Simulation summary

According to r²SCAN, the Ga$_{2}$AsP(001)–HfGe$_{2}$ interface has a specific interface energy γ$_{i}$ of 0.39 J m⁻².